DFT results

We ran hybrid DFT (HSE06) on UOS (P4/nmm, no. 129) (remark: doubtful) and found that its electronic DOS in a window of about ±0.4 eV centered on the Fermi energy is 0.023 states/eV per atom and its DOS spin polarization near EF is 99.49 %.

We ran DFT (r2SCAN) on neutral V_Hf in HfPtPd2 (Cmcm, no. 63) (32-atom simulation cell) (remark: doubtful: the average over energy may be far from the value at the Fermi level itself, and can even change the other way) and found that its electronic DOS in a window of about ±0.4 eV centered on the Fermi energy is 0.423 states/eV per atom.

We ran SCAN+rVV10 on Ba_Cs in CsCaAt3 (P63/mmc, no. 194) (on 1 of 6 sublattice sites) (remark: doubtful: it includes the strain energy of another functional's geometry) and found that its substitution energy E_sub is 1.6 eV.

We ran HISS on neutral Ga_Al (site 3 of 4) in In2GaAl4P7 (Cm, no. 8) (28-atom simulation cell) and found that its theoretical largest Eg near the Fermi energy is 2.444 eV and its theoretical highest occupied to lowest unoccupied eigenvalue gap is 2.444 eV.